First-principles data

When the (10-14) face of Be2(BO3)F [R-3c] (outermost layer O, subsurface Be, from the bulk band edges) is calculated with r2SCAN meta-GGA, the ionization energy is 8.53 eV.
We ran r2SCAN+rVV10 on the (30-1) surface of Zn2TeSe [Cm] (ending in Zn3Te2Se2 over Zn, from the bulk band edges) and found that its ionization energy is 5.50 eV.
We ran r2SCAN+rVV10 on the (10-12) surface of CaZn2Sb2 [P-3m1] (ending in Sb over Zn, from the bulk band edges) and found that its ionization energy is 4.30 eV.
When the (0001) face of YIn(BO3)2 [R-3] (outermost layer half a layer of In, subsurface BO3, from the bulk band edges) is calculated with r2SCAN meta-GGA, the ionization energy is 6.57 eV.